| crystal | space group | system | method | ionization potential [eV] | experiment |
|---|---|---|---|---|---|
| MgZnO2 | C2/m | (010) surface, 7.5 Å film | PW91 | 4.44 | - |
| (10-10) wurtzite CdTe surface | - | 12.1 Å thick film | r2SCAN+D4 | 5.53 | CdTe (phase not stated): ionisation energy = 5.78 eV (p-type, quoted as hole affinity) |